{"compound": "cubic strontium zirconium titanium oxide Sr2ZrTiO6", "space_group": "Fm-3m", "method": "SCAN", "hole mass (harmonic mean over directions) [m_e]": 1.266}